Calculations on LaZnSn (space group P-6m2, no. 187) with r2SCAN yield a 5d-projected electron count per La site in the occupied bands of 2.3, a mean energy of the filled lanthanum 5d states measured from the Fermi level of -1.75 eV, a 4f-projected electron count per La site in the occupied bands of 0.1, a mean energy of the filled lanthanum 4f states measured from the Fermi level of -1.54 eV, a 3d-projected electron count per Zn site in the occupied bands of 9.9 and a mean energy of the filled zinc 3d states measured from the Fermi level of -7.50 eV. With r2SCAN+rVV10, we obtain for LaAsTe (space group Pnma, no. 62) a 5d-projected electron count per La site in the occupied bands of 2.0, a 4f-projected electron count per La site in the occupied bands of 0.2, a mean energy of the filled lanthanum 4f states measured from the valence band edge of -1.70 eV, a 4s-projected electron count per As site in the occupied bands of 1.7, a mean energy of the filled arsenic 4s states measured from the valence band edge of -10.33 eV and a 4p-projected electron count per As site in the occupied bands of 3.4. Calculations on PbInPuBr6 (space group P-31c, no. 163) with r2SCAN+U yield a 6s-projected electron count per Pb site in the occupied bands of 2.0, a mean energy of the filled lead 6s states measured from the valence band edge of -7.02 eV, a 6p-projected electron count per Pb site in the occupied bands of 1.3, a 5s-projected electron count per In site in the occupied bands of 1.9, a mean energy of the filled indium 5s states measured from the valence band edge of -2.38 eV and a 5p-projected electron count per In site in the occupied bands of 0.7. With r2SCAN, we obtain for LaHfCu10 (space group Pmmm, no. 47) a 3d-projected electron count per Cu site in the occupied bands of 9.7 and a mean energy of the filled copper 3d states measured from the Fermi level of -3.28 eV.